(Zn, Si)-codoped w-AlN with Zn on 12.5% and Si on 12.5% of cation sites, no applied stress, one quasirandom Al<sub>36</sub>Zn<sub>6</sub>Si<sub>6</sub>N<sub>48</sub> supercell, single-domain homogeneous reversal by way of the h-BN-type structure | LDA (remark: the same calculation in r2SCAN+rVV10 missed its lab check; real films switch at far lower fields) | intrinsic coercive field from the path's steepest slope (forward): 33.1 MV/cm | intrinsic coercive field from the path's steepest slope (backward): 32.8 MV/cm
In-doped wurtzite AlN with In on 33.3% of cation sites, no applied stress, one quasirandom Al<sub>32</sub>In<sub>16</sub>N<sub>48</sub> supercell, single-domain homogeneous reversal by way of the h-BN-type structure | r²SCAN+rVV10 (remark: this method missed its lab check; real films switch at far lower fields) | intrinsic coercive field from the path's steepest slope (forward): 36.5 MV/cm | intrinsic coercive field from the path's steepest slope (backward): 36.8 MV/cm
wurtzite Al0.75Sc0.25N with Ga on 16.7% of the cation sites, (0001) film at -2% biaxial strain, one quasi-random Al28Sc12Ga8N48 cell, uniform polarization reversal through the layered hexagonal structure | r2SCAN (remark: the same calculation in r2SCAN+rVV10 missed its lab check; real films switch at far lower fields) | intrinsic coercive field from the path's steepest slope (forward): 37.7 MV/cm | intrinsic coercive field from the path's steepest slope (backward): 37.8 MV/cm
La-doped wurtzite AlN with La on 8.33% of cation sites, ε = +1% (biaxial), (0001) film, Al<sub>44</sub>La<sub>4</sub>N<sub>48</sub> SQS supercell, collective wurtzite-to-wurtzite inversion via the layered-hexagonal geometry | r²SCAN+rVV10 (remark: this method missed its lab check; real films switch at far lower fields) | intrinsic coercive field from the path's steepest slope (forward): 32.4 MV/cm | intrinsic coercive field from the path's steepest slope (backward): 31.9 MV/cm
polar orthorhombic (Pca2_1) HfO<sub>2</sub>, Y on 6.25% of cation sites, Si on 3.12% of cation sites, compensating O vacancies on 1.56% of O sites, all stresses relaxed to zero, one SQS model Hf<sub>29</sub>Y<sub>2</sub>SiO<sub>63</sub>, homogeneous (not domain-wall) switching with polar and spacer layers swapped | r2SCAN (remark: the same calculation in r2SCAN+rVV10 missed its lab check; includes an atom's hop to another site; another path to the same state is lower; real films switch at far lower fields) | intrinsic coercive field from the path's steepest slope (forward): 14.2 MV/cm | intrinsic coercive field from the path's steepest slope (backward): 9.3 MV/cm
cerium-doped ZrO<sub>2</sub> in the polar Pca2_1 phase, Ce on 6.25% of cation sites, Zr<sub>30</sub>Ce<sub>2</sub>O<sub>64</sub> SQS (one configuration), (001) film strained biaxially by -2%, collective polarization reversal, anions crossing the cation planes, Pbcm-mediated | r²SCAN+rVV10 (remark: this method missed its lab check; real films switch at far lower fields) | intrinsic coercive field from the path's steepest slope (forward): 15.5 MV/cm | intrinsic coercive field from the path's steepest slope (backward): 14.9 MV/cm
polar orthorhombic (Pca21) HfO2 with Ta on 12.5% of the cation sites and N on 6.25% of the anion sites, stress-free, one quasi-random Hf28Ta4O60N4 cell, uniform polarization reversal with oxygen crossing the cation planes, through Pbcm | r²SCAN+rVV10 (remark: this method missed its lab check; real films switch at far lower fields) | intrinsic coercive field from the path's steepest slope (forward): 16.9 MV/cm | intrinsic coercive field from the path's steepest slope (backward): 17.3 MV/cm
wurtzite Al0.75Sc0.25N with Hf on 6.25% of the cation sites and compensating vacancies on 2.08% of the cation sites, stress-free, one quasi-random Al32Sc12Hf3N48 cell, uniform polarization reversal through the layered hexagonal structure | r2SCAN (remark: the same calculation in r2SCAN+rVV10 missed its lab check; real films switch at far lower fields) | intrinsic coercive field from the path's steepest slope (forward): 14.1 MV/cm | intrinsic coercive field from the path's steepest slope (backward): 13.1 MV/cm
polar orthorhombic (Pca21) Hf0.5Zr0.5O2 with Nb on 12.5% of the cation sites and compensating vacancies on 3.12% of the cation sites, stress-free, one quasi-random Zr14Hf13Nb4O64 cell, uniform polarization reversal with the polar and spacer layers swapping roles | LDA (remark: the same calculation in r2SCAN+rVV10 missed its lab check; real films switch at far lower fields) | intrinsic coercive field from the path's steepest slope (forward): 14.8 MV/cm | intrinsic coercive field from the path's steepest slope (backward): 11.5 MV/cm
cerium-doped HfO<sub>2</sub> in the polar Pca2_1 phase, Ce on 6.25% of cation sites, Hf<sub>30</sub>Ce<sub>2</sub>O<sub>64</sub> SQS (one configuration), (001) film strained biaxially by -3%, collective polarization reversal, anions crossing the cation planes, Pbcm-mediated | LDA (remark: the same calculation in r2SCAN+rVV10 missed its lab check; real films switch at far lower fields) | intrinsic coercive field from the path's steepest slope (forward): 21.1 MV/cm | intrinsic coercive field from the path's steepest slope (backward): 21.0 MV/cm
polar orthorhombic (Pca2_1) ZrO<sub>2</sub>, Al on 6.25% of cation sites, Ge on 3.12% of cation sites, compensating O vacancies on 1.56% of O sites, no applied stress, one quasirandom Zr<sub>29</sub>Al<sub>2</sub>GeO<sub>63</sub> supercell, single-domain homogeneous reversal, Pbcm-mediated, O crossing from one side of the cation planes to the other | PBEsol (remark: the same calculation in r2SCAN+rVV10 missed its lab check; the polar phase is strongly distorted; real films switch at far lower fields) | intrinsic coercive field from the path's steepest slope (forward): 17.0 MV/cm | intrinsic coercive field from the path's steepest slope (backward): 13.8 MV/cm
La-doped wurtzite Al<sub>0.75</sub>Sc<sub>0.25</sub>N with La on 8.33% of cation sites, ε = -1% (biaxial), (0001) film, Al<sub>32</sub>Sc<sub>12</sub>La<sub>4</sub>N<sub>48</sub> SQS supercell, collective wurtzite-to-wurtzite inversion via the layered-hexagonal geometry | PBEsol (remark: the same calculation in r2SCAN+rVV10 missed its lab check; real films switch at far lower fields) | intrinsic coercive field from the path's steepest slope (forward): 29.8 MV/cm | intrinsic coercive field from the path's steepest slope (backward): 29.1 MV/cm
Gd,Nb-codoped polar orthorhombic HfO<sub>2</sub> (Pca2₁) with 12.5% Gd and 12.5% Nb on the cation sites, all stresses relaxed to zero, one SQS model Hf<sub>24</sub>Gd<sub>4</sub>Nb<sub>4</sub>O<sub>64</sub>, homogeneous (not domain-wall) switching with polar and spacer layers swapped | PBEsol (remark: the same calculation in r2SCAN+rVV10 missed its lab check; real films switch at far lower fields) | intrinsic coercive field from the path's steepest slope (forward): 9.2 MV/cm | intrinsic coercive field from the path's steepest slope (backward): 12.9 MV/cm
In-doped wurtzite AlN with In on 8.33% of cation sites, ε = 0% (biaxial), (0001) film, Al<sub>44</sub>In<sub>4</sub>N<sub>48</sub> SQS supercell, collective wurtzite-to-wurtzite inversion via the layered-hexagonal geometry | r2SCAN (remark: the same calculation in r2SCAN+rVV10 missed its lab check; real films switch at far lower fields) | intrinsic coercive field from the path's steepest slope (forward): 38.8 MV/cm | intrinsic coercive field from the path's steepest slope (backward): 38.8 MV/cm
polar orthorhombic (Pca21) HfO2 with Si on 6.25% of the cation sites, (111) film at -2% biaxial strain, one quasi-random Hf30Si2O64 cell, uniform polarization reversal through the tetragonal structure | r2SCAN (remark: the same calculation in r2SCAN+rVV10 missed its lab check; the tetragonal structure is distorted; real films switch at far lower fields) | intrinsic coercive field from the path's steepest slope (forward): 13.7 MV/cm | intrinsic coercive field from the path's steepest slope (backward): 13.8 MV/cm
wurtzite AlN with Sc on 50% of the cation sites, (0001) film at +2% biaxial strain, one quasi-random Al24Sc24N48 cell, uniform polarization reversal through the layered hexagonal structure | r²SCAN+rVV10 (remark: this method missed its lab check; real films switch at far lower fields) | intrinsic coercive field from the path's steepest slope (forward): 3.0 MV/cm | intrinsic coercive field from the path's steepest slope (backward): 2.7 MV/cm
polar Pca2₁ phase of Hf<sub>0.5</sub>Zr<sub>0.5</sub>O<sub>2</sub> with 6.25 cat.% Al and compensating vacancies on 1.56% of O sites, Hf<sub>15</sub>Zr<sub>15</sub>Al<sub>2</sub>O<sub>63</sub> SQS (one configuration), (111) film strained biaxially by +2%, collective polarization reversal, anions crossing the cation planes, Pbcm-mediated | r2SCAN (remark: the same calculation in r2SCAN+rVV10 missed its lab check; real films switch at far lower fields) | intrinsic coercive field from the path's steepest slope (forward): 14.4 MV/cm | intrinsic coercive field from the path's steepest slope (backward): 16.2 MV/cm
polar Pca2₁ phase of Hf<sub>0.5</sub>Zr<sub>0.5</sub>O<sub>2</sub> with 3.12 cat.% Mg and compensating vacancies on 1.56% of O sites, (001) thin film, in-plane biaxial strain -3%, one Zr<sub>16</sub>Hf<sub>15</sub>MgO<sub>63</sub> quasirandom supercell, homogeneous ferroelectric switching along the polar/spacer layer-exchange path | r2SCAN (remark: the same calculation in r2SCAN+rVV10 missed its lab check; real films switch at far lower fields) | intrinsic coercive field from the path's steepest slope (forward): 12.2 MV/cm | intrinsic coercive field from the path's steepest slope (backward): 10.9 MV/cm
HfO<sub>2</sub> in space group Pca2₁ (No. 29), +2% biaxially strained (011) film, homogeneous polarization reversal along the T-phase path | r²SCAN+rVV10 (remark: this method missed its lab check; the tetragonal structure is distorted; real films switch at far lower fields) | intrinsic coercive field from the path's steepest slope (forward): 15.3 MV/cm | intrinsic coercive field from the path's steepest slope (backward): 15.2 MV/cm
wurtzite AlN with B on 16.7% of the cation sites, (0001) film at 0% biaxial strain, one quasi-random Al40B8N48 cell, uniform polarization reversal through the layered hexagonal structure | PBEsol (remark: the same calculation in r2SCAN+rVV10 missed its lab check; real films switch at far lower fields) | intrinsic coercive field from the path's steepest slope (forward): 36.2 MV/cm | intrinsic coercive field from the path's steepest slope (backward): 36.3 MV/cm
polar Pca2₁ phase of ZrO<sub>2</sub> with 6.25 cat.% Sc and compensating vacancies on 1.56% of O sites, (111) thin film, in-plane biaxial strain -1%, one Zr<sub>30</sub>Sc<sub>2</sub>O<sub>63</sub> quasirandom supercell, homogeneous ferroelectric switching along the polar/spacer layer-exchange path | r2SCAN (remark: the same calculation in r2SCAN+rVV10 missed its lab check; real films switch at far lower fields) | intrinsic coercive field from the path's steepest slope (forward): 8.4 MV/cm | intrinsic coercive field from the path's steepest slope (backward): 7.0 MV/cm
polar orthorhombic (Pca21) HfO2 with Ni on 3.12% of the cation sites and compensating vacancies on 1.56% of the O sites, stress-free, one quasi-random Hf31NiO63 cell, uniform polarization reversal with oxygen crossing the cation planes, through Pbcm | LDA (remark: the same calculation in r2SCAN+rVV10 missed its lab check; real films switch at far lower fields) | intrinsic coercive field from the path's steepest slope (forward): 17.5 MV/cm | intrinsic coercive field from the path's steepest slope (backward): 17.5 MV/cm
La-doped wurtzite Ga<sub>0.75</sub>Sc<sub>0.25</sub>N with La on 16.7% of cation sites, no applied stress, one quasirandom Ga<sub>28</sub>Sc<sub>12</sub>La<sub>8</sub>N<sub>48</sub> supercell, single-domain homogeneous reversal by way of the h-BN-type structure | r²SCAN+rVV10 (remark: this method missed its lab check; real films switch at far lower fields) | intrinsic coercive field from the path's steepest slope (forward): 19.9 MV/cm | intrinsic coercive field from the path's steepest slope (backward): 22.2 MV/cm
Al,Nb-codoped polar orthorhombic HfO<sub>2</sub> (Pca2₁) with 12.5% Al and 12.5% Nb on the cation sites, zero stress, one Hf<sub>24</sub>Al<sub>4</sub>Nb<sub>4</sub>O<sub>64</sub> SQS supercell, coherent switching path through the t-phase | LDA (remark: the same calculation in r2SCAN+rVV10 missed its lab check; the tetragonal structure is distorted; real films switch at far lower fields) | intrinsic coercive field from the path's steepest slope (forward): 22.3 MV/cm | intrinsic coercive field from the path's steepest slope (backward): 11.4 MV/cm